Simulation summary

transition-state theory on optB88-vdW//r2SCAN+rVV10 predicts that HfCl4 adsorbed on a full inhibitor layer of benzenethiol (bound by PhSH → C6H5S* + ½ H2; 2.0 per nm²), less one molecule per cell, on clean tungsten (110) surface (1.48 nm² cell) (remark: not checked against measurements; with estimated vibrations) has a molecular desorption activation energy from the local Arrhenius slope at 250 °C of 2.78 eV, a lg(k_des/s⁻¹), molecular desorption, T = 150 °C of -14.8, a lg(k_des/s⁻¹), molecular desorption, T = 250 °C of -8.4 and a lg(k_des/s⁻¹), molecular desorption, T = 350 °C of -4.1.

transition-state theory on ωB97M-V//r2SCAN+rVV10 gives the reaction HfCp(NMe2)3 → Hf(C5H5)(NMe2)2* + NMe2* (HfCp(NMe2)3 = (cyclopentadienyl)tris(dimethylamido)hafnium) on HfO₂ (amorphous, bare surface) (1.19 nm² cell, gas at 10 Pa) (remark: r2SCAN+rVV10 missed its lab check on sticking probabilities; one patch of a glass that a learned potential made) a lg(k_rev/s⁻¹), T = 250 °C of -0.2 and a log10 of the reaction probability at 250 °C of 0.0.

r2SCAN+rVV10 gives the reaction Ru(tmm)(CO)3 → Ru(tmm)(CO)2* + CO (Ru(tmm)(CO)3 = tricarbonyl(trimethylenemethane)ruthenium) on (101) surface of α-cristobalite SiO₂ at a coverage of 4.9 NH₂ nm⁻² (1.63 nm² cell) (remark: this method missed its lab check on barriers; a lower path may exist; the slab has a lower form; the surface is metastable, as it has a lower form) a surface reaction barrier starting from the adsorbed state of 1.60 eV and an ETS relative to the separated reactants of 1.03 eV.

transition-state theory on rev-vdW-DF2//r2SCAN+rVV10 gives the reaction [C6H5O]* + Ru(tmm)(CO)3 → [C6H5O]Ru(tmm)(CO)2* + CO (Ru(tmm)(CO)3 = tricarbonyl(trimethylenemethane)ruthenium) at a full inhibitor layer of phenol (bound by phenol → C6H5O* + ½ H2; 5.6 per nm²), less one molecule per cell, on clean TiN (100) facet (1.78 nm² cell, gas at 10 Pa) (remark: not checked against measurements; from a constrained structure, not a true saddle; the final products' energy is unknown; with estimated vibrations) a base-10 logarithm of the per-site net rate in s⁻¹ at 150 °C, assuming no competing reactions of -84.3, a base-10 logarithm of the per-site net rate in s⁻¹ at 250 °C, assuming no competing reactions of -68.7 and a base-10 logarithm of the per-site net rate in s⁻¹ at 350 °C, assuming no competing reactions of -58.0.

r2SCAN+rVV10 predicts that the reaction AlHMe2 → AlCH4* + CH2* + H* (in which further bonds part too; AlHMe2 = hydridodimethylaluminium) on clean ruthenium (0001) surface (1.01 nm² cell) (remark: not checked against measurements) has an energy of the adsorbed products relative to the separated reactants of -3.99 eV.

optB88-vdW//r2SCAN+rVV10 gives the reaction HfCp(OMe)3 → Hf(C5H5)(OMe)2* + OMe* (HfCp(OMe)3 = (cyclopentadienyl)trimethoxohafnium) at a full inhibitor layer of acetylacetone (enol) (bound by Hacac → C5H7O2* + ½ H2; 2.7 per nm²), less one molecule per cell, on clean copper (111) surface (1.48 nm² cell) (remark: not checked against measurements; a lower path may exist; the inhibitors move aside, over an unknown barrier) an ETS relative to the separated reactants of -0.10 eV, a surface reaction barrier starting from the adsorbed state of 0.71 eV and a change in transition-state energy due to the inhibitor (inhibited − uninhibited, most favorable site on each) of 0.26 eV.